First-principles data

Formula, Case, Method, Remark, "Core-level Ru 3d5/2 binding energy (from the Fermi level, calibrated to one measured line) [eV]", Core-level Ru 3d5/2 binding-energy shift (relative to the substrate's own line) [eV]
O(2×2)/Ru(0001) surface with hcp-site O at 1/4 ML coverage, "surface Ru atom (bonded to H and 9 Ru, and to Si of the adsorbate; 1.2 Å below the adsorbate-free surface's top heavy atom) beside intact adsorbed SiH2, 0.99 nm⁻² coverage", PBEsol ΔSCF on r²SCAN+rVV10 geometries, "its lab check passed, but had no case like this; a bond of the surface opens", 279.73, -0.26